Computed values

1. CdI2-type ZnBr2 on ZrSe2 in antiparallel AbC AcB stacking, atomic planes listed from the bottom, A/B/C for anions, layers strained to share one in-plane unit cell: r²SCAN+rVV10 (remark: not checked against measurements; rough, as the fitted sliding curve is poor) interlayer shear mode of rigid layers 15.0 cm-1